DFT results

Sr3GeO5 (P4/ncc), holes by HSE06 + SOC => Seebeck coefficient at 600 K and a carrier concentration of 1e+18 cm⁻³ 849 μV/K, Seebeck coefficient at 600 K and a carrier concentration of 1e+19 cm⁻³ 651 μV/K, Seebeck coefficient at 600 K and a carrier concentration of 1e+20 cm⁻³ 452 μV/K, Seebeck coefficient at 600 K and a carrier concentration of 1e+21 cm⁻³ 253 μV/K
BaAgP (P63/mmc), holes by r²SCAN + SOC (remark: The undoped crystal's own electrons and holes change the coefficient by 10 μV/K or more up to 10¹⁸ per cm³ at 600 K and up to 10¹⁹ at 900 K, and the second set's often at heavier doping and lower temperature too. Those values hang on the gap, and on giving electrons and holes the same relaxation time. r2SCAN usually makes a gap too narrow. HSE06 gives these bands a gap of 0.74 eV) => Seebeck coefficient at 600 K and a carrier concentration of 1e+18 cm⁻³ 298 μV/K, Seebeck coefficient at 600 K and a carrier concentration of 1e+19 cm⁻³ 284 μV/K, Seebeck coefficient at 600 K and a carrier concentration of 1e+20 cm⁻³ 119 μV/K
Sr2YNbO6 (P21/c), electrons by HSE06 + SOC => Seebeck coefficient at 600 K and a carrier concentration of 1e+18 cm⁻³ -684 μV/K, Seebeck coefficient at 600 K and a carrier concentration of 1e+19 cm⁻³ -487 μV/K, Seebeck coefficient at 600 K and a carrier concentration of 1e+20 cm⁻³ -304 μV/K, Seebeck coefficient at 600 K and a carrier concentration of 1e+21 cm⁻³ -150 μV/K
TiHf₂Sr₃O₉ (P3̄m1), hole carriers by r²SCAN + SOC => Seebeck coefficient at 600 K and a carrier concentration of 1e+18 cm⁻³ 805 μV/K, Seebeck coefficient at 600 K and a carrier concentration of 1e+19 cm⁻³ 607 μV/K, Seebeck coefficient at 600 K and a carrier concentration of 1e+20 cm⁻³ 409 μV/K, Seebeck coefficient at 600 K and a carrier concentration of 1e+21 cm⁻³ 214 μV/K
ZrMg₄N₄ (P1̄), electron transport by r²SCAN + SOC => Seebeck coefficient at 600 K and a carrier concentration of 1e+18 cm⁻³ -464 μV/K, Seebeck coefficient at 600 K and a carrier concentration of 1e+19 cm⁻³ -270 μV/K, Seebeck coefficient at 600 K and a carrier concentration of 1e+20 cm⁻³ -105 μV/K
AgBiSnS3 (P21/m), holes by r²SCAN + SOC (remark: The undoped crystal's own electrons and holes change the coefficient by 10 μV/K or more up to 10¹⁸ per cm³ at 900 K, and the second set's often at heavier doping and lower temperature too. Those values hang on the gap, and on giving electrons and holes the same relaxation time. r2SCAN usually makes a gap too narrow. HSE06 gives these bands a gap of 1.23 eV) => Seebeck coefficient at 600 K and a carrier concentration of 1e+18 cm⁻³ 618 μV/K, Seebeck coefficient at 600 K and a carrier concentration of 1e+19 cm⁻³ 421 μV/K, Seebeck coefficient at 600 K and a carrier concentration of 1e+20 cm⁻³ 232 μV/K, Seebeck coefficient at 600 K and a carrier concentration of 1e+21 cm⁻³ 83 μV/K
Sn₂RbBr₅ (I4/mcm), hole carriers by HSE06 + SOC => Seebeck coefficient at 600 K and a carrier concentration of 1e+18 cm⁻³ 744 μV/K, Seebeck coefficient at 600 K and a carrier concentration of 1e+19 cm⁻³ 545 μV/K, Seebeck coefficient at 600 K and a carrier concentration of 1e+20 cm⁻³ 348 μV/K, Seebeck coefficient at 600 K and a carrier concentration of 1e+21 cm⁻³ 155 μV/K
alpha-sodium alanate, electron transport by r²SCAN + SOC => Seebeck coefficient at 600 K and a carrier concentration of 1e+18 cm⁻³ -631 μV/K, Seebeck coefficient at 600 K and a carrier concentration of 1e+19 cm⁻³ -435 μV/K, Seebeck coefficient at 600 K and a carrier concentration of 1e+20 cm⁻³ -256 μV/K, Seebeck coefficient at 600 K and a carrier concentration of 1e+21 cm⁻³ -134 μV/K